Simulation summary

[r²SCAN+rVV10 shifted to the HSE06 gap] monoclinic Tl3La2YS6 (space group C2/m): static refractive index n(0) = 2.54, electronic part of the relative permittivity (ε_el) = 6.43, 589 nm refractive index = 2.71, long-wavelength birefringence = 0.030, 589 nm birefringence = 0.040, direct absorption edge (α = 1 μm⁻¹) = 3.27 eV
[r²SCAN shifted to the HSE06 gap] tetragonal LaBiO2Te (space group I4mm): static refractive index n(0) = 2.97, electronic part of the relative permittivity (ε_el) = 8.82, 589 nm refractive index = 3.57, long-wavelength birefringence = 0.274, 589 nm birefringence = 0.635, direct absorption edge (α = 1 μm⁻¹) = 1.79 eV
[r²SCAN shifted to the HSE06 gap + spin-orbit coupling] rhombohedral RbBi(SO4)2 (space group R-3): static refractive index n(0) = 1.75, electronic part of the relative permittivity (ε_el) = 3.05, 589 nm refractive index = 1.78, long-wavelength birefringence = 0.019, 589 nm birefringence = 0.021, Abbe number (ν_d) = 30
[r²SCAN+rVV10 shifted to the HSE06 gap] Rb4LiI5 (space group R-3m): static refractive index n(0) = 1.75, electronic part of the relative permittivity (ε_el) = 3.07, 589 nm refractive index = 1.79, long-wavelength birefringence = 0.007, 589 nm birefringence = 0.007, Abbe number (ν_d) = 26
[r²SCAN+rVV10 shifted to the HSE06 gap] monoclinic InPaI6 (space group C2/m): static refractive index n(0) = 2.31, electronic part of the relative permittivity (ε_el) = 5.35, 589 nm refractive index = 2.81, long-wavelength birefringence = 0.228, 589 nm birefringence = 0.727, direct absorption edge (α = 1 μm⁻¹) = 2.10 eV
[r²SCAN+rVV10 shifted to the HSE06 gap] Cs2CuH3 (space group P63/mmc): static refractive index n(0) = 1.85, electronic part of the relative permittivity (ε_el) = 3.40, 589 nm refractive index = 1.94, long-wavelength birefringence = 0.017, 589 nm birefringence = 0.016, Abbe number (ν_d) = 11
[r²SCAN+rVV10 shifted to the HSE06 gap] monoclinic Ba4SiBr4 (space group C2/m): static refractive index n(0) = 2.48, electronic part of the relative permittivity (ε_el) = 6.13, 589 nm refractive index = 2.28, long-wavelength birefringence = 0.298, 589 nm birefringence = 0.321, direct absorption edge (α = 1 μm⁻¹) = 1.11 eV
[r²SCAN shifted to the HSE06 gap] orthorhombic Na2V3SeS6 (space group Amm2): static refractive index n(0) = 3.60, electronic part of the relative permittivity (ε_el) = 13.0, 589 nm refractive index = 3.23, long-wavelength birefringence = 0.263, 589 nm birefringence = 2.033, direct absorption edge (α = 1 μm⁻¹) = 1.11 eV
[r²SCAN+rVV10 shifted to the HSE06 gap] monoclinic BaAgAuSiTe4 (space group C2): static refractive index n(0) = 3.24, electronic part of the relative permittivity (ε_el) = 10.5, 589 nm refractive index = 3.62, long-wavelength birefringence = 0.285, 589 nm birefringence = 0.475, direct absorption edge (α = 1 μm⁻¹) = 0.43 eV
[r²SCAN+rVV10 shifted to the HSE06 gap] monoclinic CsThSe2F (space group P21/m): static refractive index n(0) = 2.09, electronic part of the relative permittivity (ε_el) = 4.35, 589 nm refractive index = 2.19, long-wavelength birefringence = 0.282, 589 nm birefringence = 0.353, Abbe number (ν_d) = 13
[r²SCAN+rVV10 shifted to the HSE06 gap] monoclinic CdZn2PBr3 (space group Pm): static refractive index n(0) = 2.16, electronic part of the relative permittivity (ε_el) = 4.65, 589 nm refractive index = 2.26, long-wavelength birefringence = 0.027, 589 nm birefringence = 0.037, direct absorption edge (α = 1 μm⁻¹) = 2.95 eV
[r²SCAN+rVV10 shifted to the HSE06 gap] NbS2Br2 (space group P-1): static refractive index n(0) = 2.46, electronic part of the relative permittivity (ε_el) = 6.05, 589 nm refractive index = 2.63, long-wavelength birefringence = 0.203, 589 nm birefringence = 0.290, direct absorption edge (α = 1 μm⁻¹) = 2.63 eV